Calculated properties

Calculations on Cs2LiCrBr6 [P-3m1] (magnetic configuration: parallel) with HSE06 yield a calculated E_gap of 3.14 eV. Calculations on MnOs6Al5 [Cmmm] with SCAN+rVV10 yield a net magnetic moment μ of 0.18 μ_B/atom.